DFT results

[DFT (PBEsol)] Ag₂LiPO₄ [I4̄]: volume = 12.1 A^3/atom
[HSE06 hybrid DFT] Zr₂Pd₂Ag₂InAl [P4̄m2], neutral aluminum-on-indium antisite (Al_{In}), 32-site supercell, all Δμ = 0 relative to the elemental phases (remark: doubtful: it includes the strain energy of another functional's geometry): E_f = -0.12 eV
[r2SCAN meta-GGA] AgCu₃(100) slab [P4/nmm], 6.8-Å-thick slab: average DOS within approximately ±0.2 eV of the Fermi level = 0.290 states/eV per atom
[SOGGA11] Zr₃Fe₂Cu₂P₄ [P3̄m1], zirconium-site hafnium (Hf_{Zr}) (next to 6 Cu and 6 P), 1/9 substitution: substitution energy E_sub = 0.44 eV
[r2SCAN meta-GGA] TiNiAg(110) slab [I4mm], 8.9-Å-thick slab: work function Φ = 4.47 eV
[HSE12] Mg3Y3AuCu2 [P-62m], (10-10) surface, 12.8 Å film: average DOS within approximately ±0.2 eV of the Fermi level = 0.647 states/eV per atom
[r²SCAN+D3(BJ)] Te2As2S [P-1]: unit cell dimension a = 5.871 angstrom, cell length b = 6.886 angstrom, unit-cell edge length c = 7.951 angstrom, volumetric mass density = 5.145 g/cm3, average nearest-neighbour interatomic distance = 2.441 angstrom, average layer-to-layer distance = 7.390 angstrom
[OFR2] hexagonal GeSb4Te7 [P-3m1]: theoretical widest gap in the density of states around EF = 0.324 eV, theoretical E_gap (HOMO-LUMO) = 0.324 eV; vs observed: GeSb4Te7 (amorphous): optical gap 0.5 eV (film, optical transmission)
[r²SCAN+rVV10] CaV₂O₅ [P2₁/m] (remark: doubtful): theoretical widest gap in the density of states around EF = 2.031 eV
[DFT-LDA] Fe₃Al₂Si₃ [P1̄], aluminum-site tantalum (Ta_{Al}) (13-fold site), 1/8 substitution: M_tot per cell = 0.011 μB, largest single-site spin moment (m_max) = 0.003 μB
[HSE06 hybrid DFT] Mn5Si3-type Y₅Si₃, yttrium-site potassium (K_{Y}) (15-fold site), 1/20 substitution: substitution energy E_sub = 2.89 eV
[OFR2] Mg₄Co₃RhSi₂ [Amm2] (remark: doubtful: it includes the strain energy of another functional's geometry): mixing energy relative to Mg₂Co₂Si and Mg₂Rh₂Si in the P4/mbm structure = 7.184 meV per atom
[GFN1-xTB (tight binding)] Ag₈Ge [C2/m]: volume = 18.6 A^3/atom
[r2SCAN meta-GGA] Sr₂Au₃Al₄Sb [P4̄m2], neutral missing strontium atom (v_{Sr}), 30-site supercell, all Δμ = 0 relative to the elemental phases (remark: doubtful: it includes the strain energy of another functional's geometry): E_f = 3.05 eV
[r²SCAN+D3(BJ)] HfSeTe [P3̄m1], ultrathin sheet, 1-layer: valence band maximum below the vacuum level = 4.96 eV
[r²SCAN+D3(BJ)+SOC] Ta₂NbWSi₈ [P2/m], tantalum-site hafnium (Hf_{Ta}) (site 2 of 2), 1/8 substitution (remark: doubtful): average DOS within approximately ±0.4 eV of the Fermi level = 0.241 states/eV per atom